First-principles data

## Sc2TaB2 in C2/c
HSEsol results
theoretical band gap: 0.00 eV

## HfS2Cl2 in C2/m, atomically thin sheet, 2 layers
MS2 results
theoretical band gap: 1.95 eV

## InAlSe2 in Pmn21
HSE03 results
theoretical band gap: 1.48 eV

## Cs3Bi3S3TeSe2 in Cm
r2SCAN+rVV10 results
theoretical band gap: 1.40 eV

## Ba2AuSe in Cmcm, (100) surface, 11.3 Å film
HSE06 results
theoretical band gap: 0.00 eV

## Ba2Au in I4/mcm, (100) surface plane, 7.8 Å film
HSEsol results
theoretical band gap: 0.00 eV

## BaAs3 in P21/c, (010) surface plane, 11.7 Å film
HSE06 results
theoretical band gap: 0.00 eV

## MnGeS4 in C2/m
HSE06 results
remark: doubtful
theoretical band gap: 0.23 eV

## CoNi4 in I4/m
HSE06 results
theoretical band gap: 0.00 eV

## Ca6Pt2Au in P-31m
GGA-PBEsol results
theoretical band gap: 0.00 eV

## HfTa5W6 in Immm, (001) surface, 13.7 Å film
HSE06 results
theoretical band gap: 0.00 eV

## ScRe2 in P63/mmc
r²SCAN results
theoretical band gap: 0.00 eV
measured: band gap = 0 eV (MgZn2 type, a metal, no gap)

## Mg2Cd3S3Te2 in R3m, (11-20) surface plane, 4.3 Å film
GGA-PBEsol results
theoretical band gap: 2.42 eV

## Ca2YAu2AgIn3 in Amm2, (010) surface plane, 13.5 Å film
HSE06 results
theoretical band gap: 0.00 eV

## ReTe2, (001) slab, about 13 Å thick, with Se for the outermost Te
r2SCAN+rVV10 results
theoretical band gap: 0.00 eV

## LaPtPdIn in P-6m2, (11-20) surface plane, 9.2 Å film
r2SCAN+SOC results
theoretical band gap: 0.00 eV

## Sn4Hg2Se3Te3 in Pm
GW (G0W0 from r2SCAN) results
theoretical band gap: 0.80 eV

## Mg2LaPt in Cmcm, (010) surface, 5.2 Å film
HSE06 results
theoretical band gap: 0.00 eV

## BaCa3Se4 in P4/mmm, (110) surface plane, 9.2 Å film
HSEsol results
theoretical band gap: 2.93 eV

## BaTaO3 in Pm-3m
v2-sregTM results
theoretical band gap: 0.00 eV

## CdHgZnSe3 in Cm
LDA results
remark: doubtful: the gap is so narrow that the bands may be crossed or inverted
theoretical band gap: 0.04 eV

## double perovskite LiLa2ReO6, (010) surface plane, 11.3 Å film
HSE06 results
theoretical band gap: 1.65 eV

## Ba2Ag in I4/mmm, (110) surface plane, 11.5 Å film
HSE06 results
theoretical band gap: 0.00 eV

## Pd5Te in C2/m, (010) surface plane, 11.9 Å film
HSE06 results
theoretical band gap: 0.00 eV
measured: bulk Pd5Te (phase not stated): band gap = 0 eV (a metal, no gap)